{"formula": "beta-silicon nitride", "case": "pair made of a vacant silicon site and the hydrogen interstitial (Va_Si–H_i), in its lowest form at each charge", "xc": "r2SCAN meta-GGA", "remark": "not checked against measurements", "relaxation volume (charge -3, Fermi level at the valence band top) [Å³]": 5.2, "relaxation volume (charge -3, Fermi level at the conduction band bottom) [Å³]": -1.7, "slope of the formation energy with tensile biaxial strain in the (001) plane (charge -3, Fermi level at the valence band top) [meV/%]": -77, "slope of the formation energy with tensile strain under uniaxial stress along [100] (charge -3, Fermi level at the valence band top, minimum over orientations) [meV/%]": -46, "slope of the formation energy with tensile strain under uniaxial stress along [100] (charge -3, Fermi level at the valence band top, maximum over orientations) [meV/%]": 26}
{"formula": "GaN:Si (P6₃mc) with [Si] = 6.1×10²⁰ cm⁻³ (1.39% of Ga sites)", "case": "periodic array of neutral dopants, at the undoped r2SCAN lattice, no spin-orbit coupling", "xc": "r2SCAN meta-GGA", "remark": "not checked against measurements", "dopant scattering potential for electrons (rms matrix element times cell volume, between states 0.40 Å⁻¹ apart and 0.65 eV from the band edge) [eV Å³]": 53}
{"formula": "tungsten carbide", "sg": "P-6m2, No. 187", "case": "random vacancies on the W sublattice, 2.9 per 100 lattice sites, or 6% of the W sites, atoms at rest, averaged over directions", "xc": "PBEsol + Kubo-Greenwood", "remark": "not checked against measurements", "residual resistivity [μΩ cm]": 208, "residual resistivity per defect concentration [μΩ cm per % of sites]": 71}
{"formula": "hydrogenated a-C containing 36 atom % H (C96H54 supercell)", "case": "one Ar atom, at one cell's bottleneck, in a ring of 21 C atoms, centred 1.32 Å from the nearest atom of the undisturbed glass, closest contact Ar to H 2.17 Å", "xc": "transition-state theory on r2SCAN+rVV10", "remark": "not checked against measurements; the glass is a bond-switching model; uncertain by an order of magnitude or more; a real film may be far more permeable", "log10 of the permeability in mol/(m s Pa) (that cell's, dilute gas, 25 °C)": -43.6, "log10 of the permeability in mol/(m s Pa) (that cell's, dilute gas, 200 °C)": -32.7, "log10 of the permeability in mol/(m s Pa) (that cell's, dilute gas, 400 °C)": -27.1}
{"formula": "F-covered amorphous HfO2 (6.7 F nm⁻²)", "case": "band of the Hf-F stretch of F bonded to two Hf (mixed with the skeletal bend at Hf bonded to four F and three O; 2 modes per cell), 1.2 nm² cell", "xc": "r2SCAN+rVV10", "remark": "such values missed their lab check in r2SCAN+rVV10; one small patch, and a learned potential made the glass; less sure, as it couples to atoms that were held", "harmonic wavenumber of the band's lowest mode [cm-1]": 445, "harmonic wavenumber of the band's highest mode [cm-1]": 466}
{"formula": "dissociative ionization of gas-phase Mg(CF3)Cl by electron impact to give Mg(CF3)⁺ + Cl + 2e⁻", "xc": "B2GP-PLYP-D3(BJ)//ωB97X-D3(BJ)", "remark": "not checked against measurements", "thermochemical threshold energy at 0 K [eV]": 12.22}
{"formula": "α-cristobalite SiO2(101) slab with 4.9 Si-H terminations per nm² of surface", "case": "reaction Ru(tmm)(CO)3 → Ru(tmm)(CO)2* + CO (Ru(tmm)(CO)3 = tricarbonyl(trimethylenemethane)ruthenium), 1.63 nm² cell, gas at 10 Pa", "xc": "transition-state theory on optB88-vdW//r2SCAN+rVV10", "remark": "r2SCAN+rVV10 missed its lab check on sticking probabilities; a higher saddle may lie on the way", "Arrhenius activation energy of the reaction from the adsorbed state (250 °C) [eV]": 1.77, "log10 of the rate constant of the reaction from the adsorbed state in s⁻¹ (250 °C)": -3.3, "log10 of the reaction probability per collision (250 °C)": -15.9}
{"formula": "XeF⁺ + F dissociation pathway of isolated XeF2⁺", "xc": "ωB97M-V//ωB97X-D3(BJ)", "remark": "not checked against measurements", "dissociation energy at 0 K [eV]": 0.44}
{"formula": "(La, Sc)-codoped HfO2 in the antipolar Pbca structure (6.25% and 6.25% cation substitution, respectively, with compensating vacancies at 3.12% of O sites)", "case": "stress-free, one quasi-random Hf28La2Sc2O62 cell", "xc": "r2SCAN+rVV10", "effective coordination number of O": 3.3, "mean bond length of O [Å]": 2.132}
{"formula": "3R-Nb2CS2", "case": "r2SCAN structure", "xc": "r2SCAN meta-GGA", "remark": "without dispersion, so weakly bound layers or chains may lie too far apart", "mean Fermi velocity [×10⁵ m/s]": 5.92}
{"formula": "gas-phase ion-pair formation e⁻ + Ir(acac)3 → Ir(acac)2⁺ + acac⁻ + e⁻", "case": "acac: acetylacetonato", "xc": "B2GP-PLYP-D3(BJ)//ωB97X-D3(BJ)", "remark": "not checked against measurements", "thermochemical threshold energy at 0 K [eV]": 7.61}
{"formula": "Br-terminated Si(111) (one Br per surface Si atom)", "case": "etch step (*Si)3SiBr + H2O(g) → (*Si)2SiBr(OH) + *SiH (H2O breaking the Si-Si back bond), 1.15 nm² cell", "xc": "HSE06-D3(BJ)//r2SCAN+rVV10 with a ωB97M-V cluster correction", "remark": "r2SCAN+rVV10 missed its lab check on barriers; a higher saddle may lie on the way", "activation barrier (from the adsorbed state) [eV]": 2.85, "transition-state energy (relative to the separated reactants) [eV]": 2.79, "reverse barrier [eV]": 2.11, "overall barrier (largest rise from any state to a later one) [eV]": 2.85}
{"formula": "hydrogenated amorphous silicon carbonitride (SiCN:H) with 39% H (modelled as Si36N22C28H54)", "case": "one NO molecule, at one cell's bottleneck, in a ring of 13 Si, 10 C and 3 N atoms, centred 1.89 Å from the nearest atom of the undisturbed glass, closest contact N to H 2.14 Å, at the transition state", "xc": "r2SCAN+rVV10", "remark": "the glass is a bond-switching model; the search can miss sites where the gas takes an electron or reacts", "harmonic wavenumber of the guest with the glass held still (highest mode) [cm-1]": 1950, "harmonic wavenumber of the guest with the glass held still (2nd highest mode) [cm-1]": 220, "harmonic wavenumber of the guest with the glass held still (3rd highest mode) [cm-1]": 170, "harmonic wavenumber of the guest with the glass held still (4th highest mode) [cm-1]": 150, "harmonic wavenumber of the guest with the glass held still (5th highest mode) [cm-1]": 110}
{"formula": "α-aluminum oxide", "sg": "R-3c, No. 167", "case": "pair made of zinc replacing aluminum and the hydrogen interstitial (Zn_Al–H_i), charge 0, C1 symmetry, local vibrational mode: the 3rd highest of 3, a bend or wag of H across its bond to O", "xc": "RPBE at r2SCAN's lattice", "harmonic wavenumber [cm-1]": 1003}
{"formula": "Si30C10O55H30 model of organosilicate glass (SiCOH) with a methyl-to-silicon ratio of 1:3", "case": "reaction Si-O + H2 → Si-H + H-O of one molecule with one Si-O bond, at the bond with the lowest transition state found", "xc": "r2SCAN+rVV10", "remark": "barely checked against measurements; the glass is a bond-switching model; probably about 0.2 eV too low, to judge by coupled cluster on molecules", "activation barrier (from the molecule's lowest state beside the bond) [eV]": 2.20}
{"formula": "NH2/H-terminated AlN(10-10) (one NH2 on each surface Al, one H on each surface N)", "case": "band of the C-H stretch of CH3 bonded to N (the 3rd highest in wavenumber of 3 such; 2 modes per cell) at the reacting site after the step N-H* + Hf(NEtMe)4 → N-Hf(NEtMe)3* + HNEtMe, 0.9 nm² cell", "xc": "rev-vdW-DF2", "remark": "the product may have lower forms", "mean length of the stretching bonds [Å]": 1.116}
{"formula": "reaction Ru(PhEt)(chd)* → Ru(cyclo[CH2CHCHCHCHCH])(PhEt)* + H* on Ru(10-15)", "case": "PhEt: ethylbenzene, chd: 1,3-cyclohexadiene", "xc": "harmonic transition-state theory on optB88-vdW//rev-vdW-DF2", "remark": "the same calculation in rev-vdW-DF2 missed its lab check on barriers", "log10 of the backward rate constant in s⁻¹ (300 °C, per site at unit coverages)": 7.0, "log10 of the reaction probability per collision from the gas (300 °C)": 0.0}
{"formula": "gaseous tetrakis(diethylamido)hafnium (Hf(NEt2)4)", "case": "Hf atom (bonded to 4 N), isolated molecule", "xc": "HSE06 ΔSCF on r2SCAN+rVV10 geometries", "remark": "its lab check passed, but lacked some of these elements; less sure for a transition metal in a compound", "core-level Hf 4f7/2 binding-energy shift (relative to Hf bonded to 4 Cl in gaseous HfCl4) [eV]": -4.22}
{"formula": "germanium", "case": "sulfur on a lattice site (SGe), charge +1, 1 unpaired electron, no free-carrier scattering, 1e20 defects/cm³", "xc": "PBEsol (partly with r2SCAN force constants) + T-matrix and Boltzmann transport", "remark": "the same calculation in r2SCAN missed its lab check on dopants that give free carriers; leaves out scattering by the defect's spin or reorientation; from a small supercell, whose images affect the defect strongly; the host's gap nearly or wholly closes in this functional; sensitive to a small gap between the defect's levels", "lattice thermal conductivity at 300 K (with only the defect's mass change) [W/(m K)]": 46.4, "lattice thermal conductivity at 300 K (with only the defect's force-constant change) [W/(m K)]": 32.5}
{"formula": "gaseous ZnEt2(OH2)", "case": "name: aquadiethylzinc", "xc": "r2SCAN-D4//ωB97X-D3(BJ)", "remark": "not checked against measurements", "vertical ionization energy [eV]": 7.86, "adiabatic ionization energy [eV]": 7.23}
{"formula": "C substituting for Si at the coincidence interface of tetragonal MoSi2(110) with Si-terminated 3C-SiC(111)", "case": "one solute atom per 0.71 nm², matched at 4:9 surface cells, rotated by 0.1°, SiC strained by -2% and -2.3%", "xc": "r2SCAN meta-GGA", "remark": "not checked against measurements; an idealized interface, with no sites tried inside the SiC; a lower, rearranged form isn't counted; may not be fully relaxed", "free-surface segregation energy from a substitutional site in bulk MoSi2 (negative if bound) (solute on the MoSi2 fracture surface) [eV]": -1.55}
{"formula": "HCN* → CN* + H* on the Si-terminated (10-11) surface of hexagonal MoSi2", "xc": "optB88-vdW//rev-vdW-DF2", "remark": "the same calculation in rev-vdW-DF2 missed its lab check; the surface itself rearranges; no saddle, as the path falls straight to the products", "energy of the proposed path's top above the adsorbed reactant [eV]": 1.34, "energy of the proposed path's top relative to the gas-phase reactant [eV]": -0.70}
{"formula": "pre-reaction adduct for gas-phase formation of Si(OCH3)2(CH2CH2CH3)(OSiH2OSiH2OH) and CH3OH from Si(OCH3)3(CH2CH2CH3) and HOSiH2OSiH2OH", "case": "singlet; second reactant: a molecular model of a pair of neighbouring silanols; surface modeled: silica", "xc": "PW6B95-D3(BJ)//ωB97X-D3(BJ)", "remark": "not checked against measurements", "enthalpy at 298 K relative to the separated reactants [kJ/mol]": -53.0}
{"formula": "aqueous Mo-O scission with H2SO4 as the etching species (MoO2(OH)-OMoO2OH cluster for MoO3)", "case": "3 further explicit waters, etchant at 1 mol/L, its parts already together, a path on which the metal first binds the new group", "xc": "ωB97M-V/SMD//B3LYP-D4", "remark": "this method missed its lab check; includes the metal's uptake of water; the metal may hold too few waters; forms with a further bridge, which can be much lower, were left out", "electronic energy of the reactant complex relative to the separated reactants [kJ/mol]": -60.3, "electronic energy of the first transition state relative to the separated reactants (Mo-O forms) [kJ/mol]": -41.3, "electronic energy of the intermediate relative to the separated reactants (with the bond whole and a new group other than water on the metal) [kJ/mol]": -91.6, "electronic energy of the product complex relative to the separated reactants [kJ/mol]": -25.7}
{"formula": "one added water molecule (whole or as two hydroxyls) in amorphous In-Ga-Zn oxide (In:Ga:Zn = 1:4:1)", "case": "at a site beside a void where it rests at charge 0 as a whole molecule, with O bonded to In at 2.24 Å", "xc": "DD-PBE0", "remark": "a learned potential made the glass; not checked against measurements, and a related check on crystals missed; one site in one model", "energy as two hydroxyls less that as the whole molecule [eV]": 0.02}
{"formula": "EI fragmentation FeI(CO)2 + e⁻ → [CO]⁺ + FeI(CO) + 2e⁻ (gas phase)", "xc": "ωB97M-V//ωB97X-D3(BJ)", "remark": "not checked against measurements", "thermochemical threshold energy at 0 K [eV]": 14.97}
{"formula": "wurtzite GaN with Sc on 4.17% of the cation sites", "case": "stress-free, one quasi-random Ga46Sc2N48 cell", "xc": "r2SCAN+rVV10", "remark": "this method missed its lab check", "optical permittivity perpendicular to c": 5.44, "optical permittivity along c": 5.60}
{"formula": "amorphous In-Zn oxide (In:Zn = 2:1)", "case": "In atom (neighbours O at 2.01, 2.11, 2.13 and 2.22 Å; nearest metal In at 3.15 Å; 2.02 Å from the defect) at an O vacancy (charge +1; the missing O was bonded to 2 In and 1 Zn; nearest metals Zn at 2.0 Å, In at 2.0 Å, In at 2.0 Å, In at 3.6 Å and Zn at 3.6 Å)", "xc": "r2SCAN meta-GGA", "remark": "a learned potential made the glass; the structure isn't a minimum in HSE06; it may ionize in a larger cell; this form is never the stable one in HSE06", "net s spin on the atom (in its PAW sphere) [electrons]": 0.005, "net p spin on the atom (in its PAW sphere) [electrons]": 0.007, "net d spin on the atom (in its PAW sphere) [electrons]": 0.006}
{"formula": "osmium–bismuth neutral-atom pair in isolation", "case": "lowest electronic state found, spin-unrestricted", "xc": "scalar-relativistic MP2", "remark": "unlike r2SCAN's", "net number of unpaired spins (0.45 Å apart)": 3}
{"formula": "Sn2Au4K", "sg": "I-4c2, No. 120", "case": "r2SCAN structure", "xc": "HSE06 + Boltzmann transport with a constant relaxation time", "remark": "the same calculation in r2SCAN missed its lab check on Hall coefficients for a constant mean free path", "ordinary weak-field Hall coefficient at 295 K (negative if electron-like) (field along a) [×10⁻¹⁰ m³/C]": -2.98, "ordinary weak-field Hall coefficient at 295 K (negative if electron-like) (field along c) [×10⁻¹⁰ m³/C]": 10.4, "ordinary weak-field Hall coefficient at 295 K (negative if electron-like) (averaged over directions) [×10⁻¹⁰ m³/C]": 1.48}
{"formula": "tetragonal (P42/nmc) ZrO2 with La on 6.25% of the cation sites, Si on 3.12% of the cation sites and compensating vacancies on 1.56% of the O sites", "case": "stress-free, one quasi-random Zr29La2SiO63 cell", "xc": "DFT-LDA", "remark": "not checked against measurements", "shortest edge of the pseudocubic cell [Å]": 5.070, "middle edge of the pseudocubic cell [Å]": 5.070, "longest edge of the pseudocubic cell [Å]": 5.117}
{"formula": "W(110) (clean surface)", "case": "(cyclopentadienyl)tris(dimethylamido)zirconium adsorbed on a full inhibitor layer of aniline (bound by aniline → C6H6N* + ½ H2; 2.0 per nm²), 1.48 nm² cell", "xc": "transition-state theory on optB88-vdW//r2SCAN+rVV10", "remark": "not checked against measurements; its electronic state is in doubt; with estimated vibrations", "Arrhenius activation energy of molecular desorption (250 °C) [eV]": 1.12, "log10 of the rate constant of molecular desorption in s⁻¹ (150 °C)": 5.7, "log10 of the rate constant of molecular desorption in s⁻¹ (250 °C)": 8.2, "log10 of the rate constant of molecular desorption in s⁻¹ (350 °C)": 9.9}